{"compound": "the aqueous cleavage of the Si-O bond of SiF3-OSiH3 (a cluster model of SiO2) by water (helped by acetic acid)", "system": "3 further explicit waters, etchant at 1 mol/L, associative path", "method": "ωB97M-V/SMD//B3LYP-D4", "remark": "this method missed its lab check", "electronic energy of TS4 (Si–O bond cleavage) relative to the separated reactants [kJ/mol]": -35.5, "ΔE_elec of the product complex vs. separated reactants [kJ/mol]": -42.0}
{"compound": "gas-phase ligand exchange TiCpCl3 + Al(CH3)3 → Ti(CH3)Cl3 + Al(CH3)2Cp", "method": "transition-state theory with Eckart tunneling on ωB97M-V//ωB97X-D3(BJ)", "remark": "not checked against measurements; a lower saddle may exist", "log₁₀ of the rate coefficient in cm³ molecule⁻¹ s⁻¹ at 100 °C in the high-pressure limit": -39.9, "log₁₀ of the rate coefficient in cm³ molecule⁻¹ s⁻¹ at 200 °C in the high-pressure limit": -35.0, "log₁₀ of the rate coefficient in cm³ molecule⁻¹ s⁻¹ at 300 °C in the high-pressure limit": -31.7, "log₁₀ of the rate coefficient in cm³ molecule⁻¹ s⁻¹ at 400 °C in the high-pressure limit": -29.4}
{"compound": "monoclinic Ga2O3", "system": "complex of substitutional Mg on the Ga site and substitutional Mg on the Ga site, charge +1, spin 3/2, on the Ga site with 6 O at a mean 2.00 Å and the Ga site with 6 O at a mean 2.00 Å, about C1 symmetry, nucleus: Ga with 4 O at 1.80 to 1.91 Å, 1.91 Å from the atom with the most spin", "method": "PBEsol on HSE06 geometries", "remark": "the isotropic part lacks core polarization", "A_iso(⁶⁹Ga) [MHz]": -21.8, "⁶⁹Ga anisotropic hyperfine parameter b (A∥ = a + 2b) [MHz]": 0.69}
{"compound": "MgO", "space_group": "Fm-3m", "system": "N on O's site next to Ti on Mg's site, charge +2, spin 1/2, about C2v symmetry, nucleus: Mg with 5 O at 2.06 to 2.10 Å and 1 N at 2.25 Å, 2.25 Å from the atom with the most spin", "method": "r²SCAN on HSE06 geometries", "e²qQ/h for ²⁵Mg [MHz]": 1.02, "spin density integrated over the atom's Voronoi cell [electrons]": -0.004}
{"compound": "gaseous OsOF2", "system": "name: difluorooxoosmium", "method": "G0W0@ωB97X-D3(BJ)//ωB97X-D3(BJ)", "remark": "not checked against measurements", "binding energy of occupied level 7 counted down from the HOMO, degenerate levels counted once [eV]": 16.4, "binding energy of occupied level 8 counted down from the HOMO, degenerate levels counted once [eV]": 17.1, "binding energy of occupied level 9 counted down from the HOMO, degenerate levels counted once [eV]": 17.5, "binding energy of occupied level 10 counted down from the HOMO, degenerate levels counted once [eV]": 18.0, "binding energy of occupied level 11 counted down from the HOMO, degenerate levels counted once [eV]": 31.2, "binding energy of occupied level 12 counted down from the HOMO, degenerate levels counted once [eV]": 36.8}
{"compound": "Mo at the Σ5 (310)[001] symmetric tilt grain boundary in bcc W", "system": "substituting for W, 6.3 solute atoms per nm²", "method": "PBEsol + Landauer transport", "remark": "the same calculation in r2SCAN missed its lab check on pure metals' clean boundaries; may not be converged", "segregation-induced change in GB specific resistance [fΩ m²]": -0.040, "specific resistance (resistance × area) [fΩ m²]": 0.986, "mean electron reflection probability [%]": 48.4, "Landauer conductance per unit cross-sectional area [×10¹⁵ S/m²]": 0.4910}
{"compound": "slab of Pca2_1 Hf0.5Zr0.5O2(111) in contact on both sides with the (111) surface of short-circuited platinum electrodes", "system": "6 cation planes thick, ordered alloy, fcc Pt strained to fit the film, abrupt single-domain model, polarization counted from cubic fluorite, with 1 O added for each outermost cation at its top interface, polarized toward the top interface", "method": "TASK on r²SCAN+rVV10 geometries", "remark": "not checked against measurements; an electrode reconstructed", "out-of-plane electric field E_film (negative if opposed to the polarization P) [MV/cm]": 5.8}
{"compound": "β-Si3N4(0001) with 6.0 NH2/nm² and 6.0 NH/nm²", "system": "band of the bend of NH bonded to two Si (mixed with the rock of BH2 bonded to B and N; the 3rd highest in wavenumber of 3 such; one mode per cell) at the reacting site after the step N-H* + B2H6 → N-B2H5* + H2, 1.5 nm² cell", "method": "DFT (PBEsol)", "remark": "not checked against measurements; the product may have lower forms", "per-cell infrared absorption intensity for light polarized normal to the surface [km/mol]": 2.1}
{"compound": "cubic Y2O3", "system": "complex of substitutional Zr on the Y site and substitutional Zr on the Y site, charge -1, spin 1/2, on the Y site with 6 O at a mean 2.28 Å and the Y site with 6 O at a mean 2.28 Å, about C1 symmetry, nucleus: Zr with 6 O at 2.10 to 2.81 Å, part of the defect, 3.49 Å from the atom with the most spin", "method": "PBEsol on HSE06 geometries", "spin density integrated over the atom's Voronoi cell [electrons]": 0.013}
{"compound": "amorphous Ta50C25N25 with one added B atom", "system": "relaxed from the largest voids, mean over sites", "method": "RPBE on r²SCAN geometries", "remark": "not checked against measurements; a learned potential made the glass", "E_sol (ref. bulk B) [eV]": 0.07}
{"compound": "O interstitial near the o-Hf0.5Zr0.5O2(100)/a-SiO2 interface", "system": "1.6 Å into the orthorhombic Hf0.5Zr0.5O2 from interface 2, bonded to 2 Hf + 1 O + 1 Zr at charge +2, bonded to 1 Hf + 2 Zr at charge -2", "method": "HISS", "remark": "one site in one model; its depth differs with its charge; the same calculation in HSE06 missed its lab check", "Et − EV (+2/+1, o-Hf0.5Zr0.5O2) [eV]": 1.18}
{"compound": "a shorted capacitor of polar (Pca21) Hf0.5Zr0.5O2 (001) between W(110) electrodes", "system": "8 cation planes thick, ordered alloy, bcc W strained to fit the film, abrupt single-domain model, polarization counted from cubic fluorite, with Nb in place of all the outermost cations and 1/2 O added for each outermost cation at its top interface", "method": "LDA on r²SCAN+rVV10 geometries", "remark": "not checked against measurements; such voltages were far off in lab checks, mostly with the wrong sign", "V_built-in (top-electrode minus bottom-electrode electron barrier, zero electric displacement) [V]": -0.05}
{"compound": "the reaction Rh(C2H4)2(acac)* → Rh(C2H4)2* + acac* on Rh(111) precovered with 10.2 O per nm²", "system": "1.57 nm² cell, acac: acetylacetonate", "method": "r²SCAN+rVV10//rev-vdW-DF2", "remark": "the same calculation in rev-vdW-DF2 missed its lab check on clean surfaces' barriers; the energy of spin polarization is rev-vdW-DF2's; includes a transfer of charge that depends on the cell, and is probably overstated; the slab's lower magnetic state isn't used", "reaction barrier measured from the adsorbed reactant [eV]": 1.81}
{"compound": "CuAl2", "space_group": "I4/mcm", "system": "random distribution of interstitial fluorine, 6.2 per 100 lattice sites", "method": "r²SCAN on PBEsol geometries", "rough proportion of the projected density of states (PDOS) at the Fermi energy due to copper [%]": 54, "rough proportion of the projected density of states (PDOS) at the Fermi energy due to aluminum [%]": 45, "rough proportion of the projected density of states (PDOS) at the Fermi energy due to fluorine [%]": 1}
{"compound": "amorphous In-Ga oxide (In:Ga = 1:2)", "system": "Ga atom (with a share of the trapped electrons; neighbours O at 1.85, 1.92 and 1.92 Å; nearest metal In at 2.57 Å; 5.11 Å from the defect) at an O vacancy holding one H (charge -1; as H on metal; the missing O was bonded to 1 In and 3 Ga; nearest metals Ga at 1.4 Å, Ga at 2.0 Å, Ga at 2.3 Å, In at 3.1 Å and Ga at 3.3 Å)", "method": "LAK on r²SCAN geometries", "remark": "such values missed their lab check; a learned potential made the glass; metals trap two of the electrons, and in HSE06 such forms are almost never as stable as charge +1", "⁷¹Ga QCC (C_Q) [MHz]": -24.9, "η (EFG)": 0.09}
{"compound": "heavily magnesium-doped GaAlAs2 (P-4m2) with 12.5% gallium-site substitution (1.4×10²¹ cm⁻³)", "system": "ordered alloy, periodic array of neutral dopants, at the undoped r2SCAN lattice, no spin-orbit coupling", "method": "DFT (r2SCAN)", "remark": "the same calculation in HSE06 missed its lab check", "calculated ΔEg on doping (host-like band edges) [eV]": 0.141}
{"compound": "wurtzite ZnO", "space_group": "P63mc", "system": "Li on Zn's site next to a vacancy of O, charge 0, spin 1/2, about Cs symmetry, nucleus: Zn with 3 O at 1.94 to 1.95 Å, with the most spin, mean of 2 alike", "method": "hybrid DFT (HSE06)", "remark": "this charge is never the stable one", "eQV_zz/h (⁶⁷Zn) [MHz]": 36.7, "quadrupole asymmetry parameter": 0.08, "spin density integrated over the atom's Voronoi cell [electrons]": 0.201, "s contribution to the site's PAW-sphere spin magnetisation [electrons]": 0.029, "atomic p spin population ρp (PAW sphere) [electrons]": 0.034, "atomic d spin population ρd (PAW sphere) [electrons]": 0.006}
{"compound": "InMe3 adsorbed on bare tetragonal SrTiO3(001), TiO2-ended", "system": "coverage 0.83 per nm², reacted: split into InCH3 (on O) and 2 × CH3 (on Ti), 2 In-C bonds opened", "method": "RPBE-D3//r²SCAN+rVV10", "remark": "not checked against measurements; the real surface's reconstruction is left out", "reactive adsorption energy from the gas (negative if exothermic) [eV]": -1.35}
{"compound": "HF* on Mo3Si(110) (Si-terminated) with 17.7 F per nm² pre-adsorbed", "system": "1.35 nm² cell", "method": "RPBE//rev-vdW-DF2", "remark": "the same calculation in rev-vdW-DF2 missed its lab check on clean surfaces; the surface itself rearranges", "surface binding energy of the adsorbate, Eb (negative if bound) [eV]": -0.04, "adsorption energy relative to that on the clean surface (positive = destabilized) [eV]": -0.02}
{"compound": "NiCl2(10-14)", "system": "ligand transfer Cl* + BBr3 → Br* + BClBr2, which hands Br to a top Ni atom (originally bonded to 5 Cl), 1.44 nm² cell", "method": "rev-vdW-DF2//r²SCAN+rVV10", "remark": "r2SCAN+rVV10 missed its lab check on barriers; a lower path may exist; the saddle may be that of another motion", "activation energy from the adsorbed state [eV]": 1.34, "transition state energy with respect to the separated reactants [eV]": 0.53, "barrier for the reverse step, starting from an intermediate [eV]": 1.25, "highest overall barrier between any state and a later state, with the desorption step counted [eV]": 1.34}
{"compound": "aqueous Si-Br bond breaking on post-halogen-etch Si (Si(SiH3)3-Br cluster) with HF as the attacking species", "system": "4 further explicit waters, etchant at 1 mol/L, associative path", "method": "ωB97M-V/SMD//B3LYP-D4", "remark": "this method missed its lab check; no saddle was found, so a constrained structure stands in for it", "free energy of the second transition state (Si–Br bond breaking) relative to the isolated reactants at 25 °C [kJ/mol]": -6.6}
{"compound": "BH2F* → BH2* + F* on Ir(100)", "method": "optB88-vdW//rev-vdW-DF2", "remark": "the same calculation in rev-vdW-DF2 missed its lab check; the path may rise further; only an estimate, as no saddle converged; a reactant or product has no intact minimum; further bonds break past the saddle", "ETS − E(gas-phase reactant) [eV]": -0.16}
{"compound": "α-AlF3(01-12) at its sixfold-coordinated site", "system": "reaction Al* + 3 F* + THF(g) → Al vacancy + AlF3(THF)(g) at a top Al atom (originally bonded to 6 F), 1.92 nm² cell", "method": "r²SCAN+rVV10", "remark": "not checked against measurements", "overall reaction energy per removed atom [eV]": 3.95}
{"compound": "near-surface outward diffusion of atomic B in the Si-terminated PtSi(011) slab", "system": "axes b < a < c, 1.3 B atoms/nm², from its most stable site 2.37 to 4.73 Å deep to that up to 2.37 Å deep", "method": "BEEF-vdW + harmonic transition-state theory on rescaled rev-vdW-DF2 geometries and vibrations", "remark": "not checked against measurements; a host atom moved far off its site", "log10 k (k in s⁻¹) at 200 °C": 1.9, "log10 k (k in s⁻¹) at 300 °C": 3.8, "log10 k (k in s⁻¹) at 400 °C": 5.2}
{"compound": "interstitial F at the coincidence heterointerface joining Al-terminated θ-phase CuAl2(001) to Ta-terminated WC-structured TaN(0001)", "system": "one solute atom per 1.08 nm², matched at 3:15 surface cells, rotated by 15°, TaN strained by 0.1% and -3.7%", "method": "DFT (PBEsol)", "remark": "the same calculation in r2SCAN missed its lab check; an idealized interface, with no sites tried inside the TaN; the conductor would break within itself first; the fracture surfaces are metastable", "effect of solute on work of separation, per solute atom, Rice-Wang (positive = cohesion-enhancing, negative = embrittling), TaN-side fracture surface carrying the solute [eV]": -1.25}
{"compound": "CoSi2", "space_group": "Fm-3m", "system": "unsupported 1.24-nm-thick nanosheet with (100) faces, made, 9 atomic layers, both faces Si-terminated, with 7.1 O atoms/nm² adsorbed in an ordered layer on the top face", "method": "RPBE on rescaled r²SCAN geometries", "remark": "this method missed its lab check on elements' work functions", "average work function of the top and bottom surfaces [eV]": 4.78}
{"compound": "amorphous multicomponent oxide with In, Ga and Zn cations in a mole ratio of 3:1:2", "system": "Zn atom (bonded to 5 O; 3.65 Å from the defect) at an O vacancy with one H 2.8 Å away (charge -1; as H on metal; the missing O was bonded to 2 In, 1 Ga and 1 Zn; the metals nearest to the vacant site are In at 1.5 Å, In at 2.1 Å, Zn at 2.2 Å, Ga at 2.2 Å and Ga at 3.4 Å)", "method": "DFT (r2SCAN)", "remark": "not checked against measurements; a learned potential made the glass; metals trap two of the electrons, and in HSE06 such forms are almost never as stable as charge +1; without the cell's charged background, about 0.2 eV higher per unit of positive charge; with the core hole its sign may differ", "initial-state contribution to the Zn 1s binding energy shift from the average over Zn atoms in the defect-free film [eV]": -0.25, "Zn 1s binding energy shift in the initial-state approximation, relative to the same atom without the defect [eV]": 0.08}
{"compound": "tetragonal (P42/nmc) HfO2 with Ca on 3.12% of the cation sites, compensating vacancies on 1.56% of the O sites and uncompensated vacancies on 3.12% of the O sites", "system": "stress-free, one quasi-random Hf31CaO61 cell", "method": "r²SCAN+rVV10", "remark": "the tetragonal cell is distorted, and is tetragonal only on average", "volumetric mass density [g/cm^3]": 10.291, "effective frequency of the polar phonons [cm⁻¹]": 222}
{"compound": "Pca2₁ HfO2 with 6.25% Sr on cation sites, compensated by vacancies on 3.12% of O sites", "system": "clamped to the polar phase's (001) plane at 0% biaxial strain, in its own lowest orientation, one quasi-random Hf30Sr2O62 cell", "method": "r²SCAN+rVV10", "remark": "not checked against measurements", "smallest of the three pseudocubic lattice parameters [Å]": 5.021, "intermediate-length cell edge in the pseudocubic setting [Å]": 5.094, "longest cell edge in the pseudocubic setting [Å]": 5.258}
{"compound": "Nb4N3", "space_group": "I4/mmm", "system": "Cr diffusion via vacancies, on Nb's site, paired with a vacancy of Nb", "method": "RPBE on r²SCAN geometries", "remark": "not checked against measurements", "solute–vacancy binding enthalpy at 0 K (positive when the pair is bound) [eV]": 0.08}
{"compound": "(101)-oriented alpha-cristobalite SiO2 with 4.9 Q3 Si-OH surface sites per nm²", "system": "band of the antisymmetric deformation of CH3 bonded to Si (6 modes per cell) at the reacting site before the step O-SiMe3* + ZnEt2 → O-ZnEt* + SiMe3Et (earlier: SiMe3(NMe2) binds at O-H and loses NMe2 as HNMe2), 1.6 nm² cell", "method": "rev-vdW-DF2", "remark": "not checked against measurements", "per-cell infrared absorption intensity for light polarized normal to the surface [km/mol]": 8.7}
{"compound": "hydroxylated hexagonal La2O3(0001) surface at a coverage of 10.0 OH nm⁻²", "system": "Cl atom (in CH3AlCl; bonded to Al, and to La of the surface; accepting 2 H bonds from O) of the adsorbed product of the step O-H* + AlMe2Cl → O-AlMeCl* + CH4, coverage 0.83 per nm²", "method": "HSE06 ΔSCF on r²SCAN+rVV10 geometries", "remark": "not checked against measurements; one of several forms of this termination; the surface is metastable, as it has a lower form; the product may have lower forms; a little less sure, as it converged slowly", "EB(Cl 2p3/2) minus EB of Cl bonded to Al in gaseous AlMe2Cl [eV]": -2.37}